Calculated properties

HSE06 predicts that CaCe(AsO₄)₂ [No. 119] has a calculated energy gap of 3.27 eV.
r2SCAN gives NaCuCo2O4 [P63/mmc] a calculated energy gap of 1.26 eV.
PBE0 predicts that BaSiO₃ [No. 4] has a calculated energy gap of 6.82 eV.
HSE06 gives BaZnF4 [I41/a] a calculated energy gap of 7.47 eV.